At the DFT-HSE06 level, F on O's site next to Sr on La's site in hexagonal La2O3 [P-3m1] (charge +1, spin 1/2, on the O site with 6 La at a mean 2.73 Å, about C1 symmetry, nucleus: La with 7 O at 2.31 to 2.81 Å, 2.81 Å from the atom with the most spin) (remark: a lower, rearranged state exists; the isotropic part lacks core polarization) shows an isotropic hyperfine constant a_iso of ¹³⁹La of -21.0 MHz and an axial component T of the ¹³⁹La A-tensor (A∥ = a_iso + 2T) of 5.46 MHz.

According to DD-PBE0 on HSE06 geometries, substitutional La on the Hf site next to Li in an interstitial position in m-HfO2 (charge +2, spin 1, about C1 symmetry, nucleus: La with 7 O at 2.29 to 2.44 Å, part of the defect, 2.38 Å from the atom with the most spin) (remark: the isotropic part lacks core polarization) has an isotropic hyperfine constant a_iso of ¹³⁹La of 88.1 MHz and an axial component T of the ¹³⁹La A-tensor (A∥ = a_iso + 2T) of -16.7 MHz.

According to r2SCAN on HSE06 geometries, Al on Zr's site next to La on Zr's site in HfZrO4 [Pc] (polar orthorhombic phase, Hf and Zr in alternate (001) planes, charge -1, spin 1/2, about C1 symmetry, nucleus: La with 8 O at 2.31 to 2.90 Å, part of the defect, 4.48 Å from the atom with the most spin) (remark: this charge is never the stable one; the isotropic part lacks core polarization) has an isotropic hyperfine constant a_iso of ¹³⁹La of 83.1 MHz and an axial component T of the ¹³⁹La A-tensor (A∥ = a_iso + 2T) of 24.8 MHz.